Calculated properties

Compound, System, Functional, Remark, Thickness below which it is more stable than the wurtzite (P63mc) phase (at that phase's density) [nm]
free film of body-centred tetragonal (P42/mnm) ZnO, "in H2O at Δμ = -1.0 eV (reference: free H2O molecule at 0 K), bulk-plus-surface energy model only", one-shot HSE06 on r2SCAN+rVV10 orbitals and geometries, the same calculation in r2SCAN+rVV10 missed its lab check; rough under about 2 nm, 0.50